crystal & space group & method & result \\
\hline
cubic Br$_{6}$Cs$_{2}$PbZn & Fm$\bar{3}$m & r2SCAN+rVV10 & mean atoms-in-molecules (AIM) charge on Cs 0.87 e; mean atoms-in-molecules (AIM) charge on Pb 1.20 e; mean atoms-in-molecules (AIM) charge on Zn 1.10 e; mean atoms-in-molecules (AIM) charge on Br -0.67 e \\
RbNaIn2I6 & R3 & r2SCAN+rVV10 & mean atoms-in-molecules (AIM) charge on Rb 0.84 e; mean atoms-in-molecules (AIM) charge on Na 0.88 e; mean atoms-in-molecules (AIM) charge on In 0.93 e; mean atoms-in-molecules (AIM) charge on I -0.60 e \\
orthorhombic La$_{10}$NiSb$_{5}$ & Pmc2$_{1}$ & r2SCAN+rVV10 & mean atoms-in-molecules (AIM) charge on La 1.08 e; mean atoms-in-molecules (AIM) charge on Ni -1.81 e; mean atoms-in-molecules (AIM) charge on Sb -1.80 e \\
tetragonal Ga$_{2}$GeY & P4/mmm & DFT (r2SCAN) & mean atoms-in-molecules (AIM) charge on Y 1.54 e; mean atoms-in-molecules (AIM) charge on Ga -0.36 e; mean atoms-in-molecules (AIM) charge on Ge -0.82 e \\
tetragonal CrRh$_{2}$Ru & I4/mmm & DFT (r2SCAN) & mean atoms-in-molecules (AIM) charge on Cr 0.96 e; mean atoms-in-molecules (AIM) charge on Ru -0.09 e; mean atoms-in-molecules (AIM) charge on Rh -0.43 e \\
rhombohedral GaLa$_{3}$Pt$_{8}$ & R3m & DFT (r2SCAN) & mean atoms-in-molecules (AIM) charge on La 1.62 e; mean atoms-in-molecules (AIM) charge on Pt -0.65 e; mean atoms-in-molecules (AIM) charge on Ga 0.34 e \\
orthorhombic Ga$_{3}$Mg$_{5}$ & Fmmm & DFT (r2SCAN) & mean atoms-in-molecules (AIM) charge on Mg 1.38 e; mean atoms-in-molecules (AIM) charge on Ga -2.30 e \\
trigonal GdO$_{6}$Rb$_{3}$Sb$_{2}$ & P$\bar{3}$m1 & DFT (r2SCAN) & mean atoms-in-molecules (AIM) charge on Rb 0.83 e; mean atoms-in-molecules (AIM) charge on Gd 2.21 e; mean atoms-in-molecules (AIM) charge on Sb 1.71 e; mean atoms-in-molecules (AIM) charge on O -1.35 e \\
La3ThPa2N6 & C2/m & DFT (r2SCAN) & mean atoms-in-molecules (AIM) charge on La 1.36 e; mean atoms-in-molecules (AIM) charge on Th 2.08 e; mean atoms-in-molecules (AIM) charge on Pa 2.29 e; mean atoms-in-molecules (AIM) charge on N -1.79 e \\
hexagonal AuZnZr & P6$_{3}$/mmc & DFT (r2SCAN) & mean atoms-in-molecules (AIM) charge on Zr 1.40 e; mean atoms-in-molecules (AIM) charge on Au -1.41 e; mean atoms-in-molecules (AIM) charge on Zn 0.01 e \\
triclinic C$_{20}$H$_{20}$Cl$_{2}$CoN$_{4}$O$_{10}$ & P$\bar{1}$ & r2SCAN+rVV10 & mean atoms-in-molecules (AIM) charge on N -1.33 e; mean atoms-in-molecules (AIM) charge on H 0.20 e; mean atoms-in-molecules (AIM) charge on Co 1.42 e; mean atoms-in-molecules (AIM) charge on C 0.21 e; mean atoms-in-molecules (AIM) charge on O -1.09 e; mean atoms-in-molecules (AIM) charge on Cl 3.31 e \\
orthorhombic AgBa$_{2}$NpSe$_{5}$ & Cmc2$_{1}$ & r2SCAN+rVV10 & mean atoms-in-molecules (AIM) charge on Ag 0.23 e; mean atoms-in-molecules (AIM) charge on Ba 1.44 e; mean atoms-in-molecules (AIM) charge on Np 1.85 e; mean atoms-in-molecules (AIM) charge on Se -0.99 e \\
Ta3Ni20B6 & Fm-3m & DFT (r2SCAN) & mean atoms-in-molecules (AIM) charge on Ta 1.48 e; mean atoms-in-molecules (AIM) charge on Ni -0.13 e; mean atoms-in-molecules (AIM) charge on B -0.31 e \\
FeRh6Ir & P4/mmm & DFT (r2SCAN) & mean atoms-in-molecules (AIM) charge on Fe 0.76 e; mean atoms-in-molecules (AIM) charge on Rh -0.10 e; mean atoms-in-molecules (AIM) charge on Ir -0.14 e \\
monoclinic GeI$_{2}$N$_{2}$ & C2/m & r2SCAN+rVV10 & mean atoms-in-molecules (AIM) charge on Ge 0.75 e; mean atoms-in-molecules (AIM) charge on N -0.01 e; mean atoms-in-molecules (AIM) charge on I -0.36 e \\
monoclinic S$_{2}$Sc$_{6}$SeTe$_{3}$ & C2/m & DFT (r2SCAN) & mean atoms-in-molecules (AIM) charge on Sc 1.54 e; mean atoms-in-molecules (AIM) charge on Te -1.33 e; mean atoms-in-molecules (AIM) charge on Se -1.57 e; mean atoms-in-molecules (AIM) charge on S -1.85 e \\
SrRh2P2 & I4/mmm & DFT (r2SCAN) & mean atoms-in-molecules (AIM) charge on Sr 1.43 e; mean atoms-in-molecules (AIM) charge on Rh -0.21 e; mean atoms-in-molecules (AIM) charge on P -0.50 e \\
cubic CaPd$_{3}$S$_{4}$ & Pm$\bar{3}$n & DFT (r2SCAN) & mean atoms-in-molecules (AIM) charge on Ca 1.52 e; mean atoms-in-molecules (AIM) charge on Pd 0.37 e; mean atoms-in-molecules (AIM) charge on S -0.66 e \\
rhombohedral CoZn$_{3}$Zr$_{2}$ & R$\bar{3}$m & DFT (r2SCAN) & mean atoms-in-molecules (AIM) charge on Zr 1.21 e; mean atoms-in-molecules (AIM) charge on Co -0.73 e; mean atoms-in-molecules (AIM) charge on Zn -0.56 e \\
Sr2MoO5 & C2/m & DFT (r2SCAN) & mean atoms-in-molecules (AIM) charge on Sr 1.61 e; mean atoms-in-molecules (AIM) charge on Mo 2.69 e; mean atoms-in-molecules (AIM) charge on O -1.18 e \\
monoclinic Ba$_{2}$CaIr$_{3}$O$_{12}$ & C2/m & DFT (r2SCAN) & mean atoms-in-molecules (AIM) charge on Ba 1.69 e; mean atoms-in-molecules (AIM) charge on Ca 1.64 e; mean atoms-in-molecules (AIM) charge on Ir 2.26 e; mean atoms-in-molecules (AIM) charge on O -0.98 e \\
tetragonal InSn$_{2}$Y$_{5}$ & I4/mcm & DFT (r2SCAN) & mean atoms-in-molecules (AIM) charge on Y 1.39 e; mean atoms-in-molecules (AIM) charge on In -2.52 e; mean atoms-in-molecules (AIM) charge on Sn -2.08 e \\
tetragonal GaIn$_{2}$Sc & P4/mmm & DFT (r2SCAN) & mean atoms-in-molecules (AIM) charge on Sc 1.39 e; mean atoms-in-molecules (AIM) charge on In -0.39 e; mean atoms-in-molecules (AIM) charge on Ga -0.62 e \\
Li4AgGaAl2 & P-4m2 & DFT (r2SCAN) & mean atoms-in-molecules (AIM) charge on Li 0.84 e; mean atoms-in-molecules (AIM) charge on Ag -1.93 e; mean atoms-in-molecules (AIM) charge on Ga -1.92 e; mean atoms-in-molecules (AIM) charge on Al 0.24 e \\